α-zirconium monosilicide (No. 62), biaxially strained by +3% in the (001) plane, cell otherwise fixed; r2SCAN; N(E) within ~0.2 eV of E_F 0.250 states/eV per atom; strain energy E_s 32.53 meV per atom; ⟨σ_∥⟩ (tension positive) 9.151 GPa